AgNi2Au2Sn (Imm2, #44) | HSE06 (remark: doubtful: the cell and its end members may not have kept one structure) | formation energy referenced to the F-43m phases of AgNi4Sn and AgAu4Sn 30.11 meV per atom